Simulation summary

| Formula | Symmetry | System | Functional | Result |
|---|---|---|---|---|
| Ti4Si3Ge | P2/m | Ta substituting for Ti (site 1 of 2), 25% Ta | DFT-PBEsol | unit-cell edge length a 4.421 angstrom; b lattice parameter 3.576 angstrom; lattice constant c 7.512 angstrom; average bond length at the dopant site (12 nearest neighbors) 2.789 angstrom; atomic volume change ΔΩ/Ω0 1.991 % |
| TaSi3C4 | P3m1 | neutral C-on-Si antisite (site 1 of 3), 32-atom cell, from the pure elements | DFT-PBE | formation energy 3.93 eV |